First-principles data

| formula | symmetry | method | energy of formation [eV per atom] |
|---|---|---|---|
| Pt2TaS5Te | Cm | BEEF-vdW | -0.45 |
| Ga2AlSb3 | C2221 | r2SCAN | -0.24 |